Computed values

CH₃N₃O₂S (P-1), +2% uniaxial deformation along [001] by r²SCAN+D3(BJ) -> calculated band gap 4.50 eV
BaSr₃Ce₂O₆ (C2) by SevenNet-l3i5 (machine-learned potential) -> formation energy -2.63 eV per atom
Zr₃In₂Ga (P4/mmm), -0.75% uniaxial deformation along [100] by DFT (r2SCAN) -> lattice constant c 12.92 Å, density 7.633 g/cm³, mean distance to the nearest neighbour 3.010 Å, shortest distance from Ga to its first shell of neighbours 2.926 Å, longest distance from Ga to its first shell of neighbours 3.120 Å, mean transverse strain 0.197 %
Mg2Pb5S5Se2 (R3m) by PET-OMAD-S (machine-learned potential) -> lowest optical phonon at the zone centre (negative if imaginary) 27.15 cm⁻¹